Calculated properties

formula, space group, method, calculated energy band gap [eV]
Cs₂ReF₇, "C2/c, #15", HSE06, 3.61
HfTaN, "P4/nmm, #129", r2SCAN, 0.00